{"formula": "BaHfF6", "sg": "Cmme, #67", "case": "conduction electrons", "xc": "r2SCAN+SOC", "thermopower at 900 K for a doping level of 1e+18 cm⁻³ [μV K⁻¹]": -823, "thermopower at 900 K for a doping level of 1e+19 cm⁻³ [μV K⁻¹]": -625, "thermopower at 900 K for a doping level of 1e+20 cm⁻³ [μV K⁻¹]": -427, "thermopower at 900 K for a doping level of 1e+21 cm⁻³ [μV K⁻¹]": -234}
{"formula": "ZnV2Te2O10", "sg": "P-1", "case": "at 300 K", "xc": "DFT (r2SCAN)", "50% quantile of the κL-weighted phonon frequency distribution for a 100 nm grain size [cm-1]": 72, "90% quantile of the κL-weighted phonon frequency distribution for a 100 nm grain size [cm-1]": 393}
{"formula": "hexagonal GaS", "case": "at 600 K", "xc": "r2SCAN+rVV10", "lattice thermal conductivity along the a axis within a single 100 nm grain [W/m·K]": 11, "b-axis κph within one 100 nm crystallite [W/m·K]": 11, "phonon thermal conductivity in the c direction inside one 100 nm grain [W/m·K]": 0.72}
{"formula": "Pd2MnSn", "sg": "Fm-3m", "xc": "DFT (r2SCAN)", "directionally averaged linear thermal expansion coefficient αL at 100 K [ppm/°C]": 12.7, "directionally averaged linear thermal expansion coefficient αL at 200 K [ppm/°C]": 15.3, "directionally averaged linear thermal expansion coefficient αL at room temperature [ppm/°C]": 16.0, "directionally averaged linear thermal expansion coefficient αL at 400 K [ppm/°C]": 16.2, "directionally averaged linear thermal expansion coefficient αL at 500 K [ppm/°C]": 16.3, "directionally averaged linear thermal expansion coefficient αL at 700 K [ppm/°C]": 16.4}